HSE06 gives interstitial H near the interface of amorphous SiO2 on amorphous InGaZnO4 (3.5 Å into the amorphous InGaZnO4 from interface 1, bonded to 1 O at charge +1, bonded to 1 Ga at charge -1) (remark: one site in one model; one charge is only metastable; its depth differs with its charge; this method missed its lab check) an ε(+1/-1) − E_VBM, a-InGaZnO4 of 3.68 eV, a conduction band minimum of amorphous InGaZnO4 minus the (+1/-1) charge transition level of -1.06 eV, an ε(+1/-1) − E_VBM, a-SiO2 of 4.05 eV and a conduction band minimum of amorphous SiO2 minus the (+1/-1) charge transition level of 3.42 eV. rev-vdW-DF2//r²SCAN+rVV10 predicts that the reaction OH(surface) + HF(g) → F(surface) + H2O(g) on (010)-oriented β-Ga2O3 with a hydroxylated surface (5.8 terminal and 5.8 bridging OH/nm² before exchange) on which fluorine has displaced 0.7 OH/nm² (in-plane supercell area: 1.37 nm2) (remark: not checked against measurements) has a ΔEr averaged over coverage from 0 to this value of -0.38 eV. r²SCAN-D4/SMD//B3LYP-D4 with 12 explicit outer waters predicts that ligand substitution in aqueous medium ([TaO(OH)3(H2O)2] + C2H8O7P2 ⇄ [Ta(C2H6O7P2)(OH)3(H2O)] + 2 H2O) (ligand, in any protonation state: 1-hydroxyethane-1,1-diphosphonate) (remark: not checked against measurements, and ωB97M-V/SMD's mean absolute error on binding constants is 1.8 log units) has a log10(Keq) at T = 25 °C of 9.7. scalar-relativistic r²SCAN predicts that an isolated neutral C–Pd atom pair (most stable electronic state found, plus sign indicates excess positive charge on the Pd side) has a dipole moment at a separation of 0.15 Å of -0.84 D, a dipole moment at a separation of 0.2 Å of -0.71 D, a dipole moment at a separation of 0.25 Å of -0.40 D, a dipole moment at a separation of 0.3 Å of 1.89 D, a dipole moment at a separation of 0.35 Å of 1.21 D and a dipole moment at a separation of 0.4 Å of 0.52 D. LC-ωPBE-D3(BJ)/SMD//B3LYP-D4 predicts that the aqueous cleavage of the Hf-O bond of Hf(OH)3-OHf(OH)3 (a cluster model of HfO2) by acid hydrolysis with H3O⁺ (1 further explicit water, etchant at 1 mol/L, hydrolysis) (remark: this method missed its lab check; the metal has fewer neighbors than in many solids, so may react far more easily than its film; the metal may hold too few waters; with so few waters the separated reactants lie too high, so the etchant seems too reactive; ωB97M-V's barriers on metals are below measured ones; forms with a further bridge, which can be much lower, were left out) has a largest free energy barrier at 25 °C measured from the reactants or any preceding minimum of 57.1 kJ/mol and a log10 k (Eyring, per bond, k in s⁻¹, 25 °C, 1 M etchant) of 2.8. RPBE gives the Σ7 (21-30)[0001] symmetric tilt grain boundary in hcp Os (remark: the same calculation in r2SCAN missed its lab check) an interfacial energy of the grain boundary of 2.166 J/m2. r2SCAN gives ZnO (P6_3mc) (B4 structure, fully relaxed (pure) shear in the (10-11)[-12-10] system) a lowest phonon frequency on a small supercell's q-grid at shear strain γ = 24.5% (zone-center acoustic modes omitted, negative for an unstable mode) of 1.86 THz. r2SCAN predicts that Cu (Fm-3m) ([11-2] shear on (111) at fixed hydrostatic p = 4 GPa, other σij relaxed, σ and ε taken with respect to the unsheared state at p) has a smallest copper–copper separation at maximum stress between atoms that were neighbours at zero strain of 2.46 Å and a length of the longest original Cu–Cu bond at the stress maximum of 2.66 Å.